Computed values

Within PBE, Ni$_{3}$Al$_{4}$ in C2/m is found to have a minimum atomic pair distance r$_{min}$ of 2.403 angstrom.
Cu$_{3}$Al$_{2}$ in C2/m was studied in PBEsol, where its minimum atomic pair distance r$_{min}$ equals 2.523 angstrom.
Within PBEsol, HfTiGe2 in P21/m is found to have a minimum atomic pair distance r$_{min}$ of 2.577 angstrom.
WMo$_{5}$ in C2/m was studied in r2SCAN, where its minimum atomic pair distance r$_{min}$ equals 2.731 angstrom.
the (001) elemental sodium surface in Pm-3n (7.5 Å thick layer) was studied in PBE (remark: doubtful), where its minimum atomic pair distance r$_{min}$ equals 3.312 angstrom.
RbGeCl3 in P21/m was studied in PBEsol, where its minimum atomic pair distance r$_{min}$ equals 2.329 angstrom.
MoRuGe$_{2}$ in P2$_{1}$ was studied in PBEsol, where its minimum atomic pair distance r$_{min}$ equals 2.426 angstrom.
Within r2SCAN, Sc3Al2N5 in C2/m is found to have a minimum atomic pair distance r$_{min}$ of 2.068 angstrom.